Simulation summary

Within r²SCAN+U+rVV10, CoWTeO6 (space group P21212) is found to have a n(Te 5p) per atom summed over filled states of 1.8, a VBM-referenced center of mass of the occupied Te 5p partial DOS of -4.73 eV, a n(O 2p) per atom summed over filled states of 4.9 and a VBM-referenced center of mass of the occupied O 2p partial DOS of -3.21 eV.
scheelite samarium vanadate was studied in r2SCAN, where its in-plane (ab) electron effective mass equals 2.3 m₀ and its electron effective mass along [001] equals 12 m₀.
Within r2SCAN, Ni21Yb2B6 (space group Fm-3m) is found to have a plasma frequency of 2.46 eV, an rms Fermi velocity ⟨v_F²⟩^(1/2) of 1.61 ×10⁵ m/s, a resistivity–mean free path product (ρλ) of 20.3 ×10⁻¹⁶ Ω m² and a spin polarization P of the electric current of 60 %.
Within r2SCAN, Ag3TeF7 (space group Cmc21) is found to have an average Bader charge of Ag of 0.79 e, an average Bader charge of Te of 2.74 e and an average Bader charge of F of -0.73 e.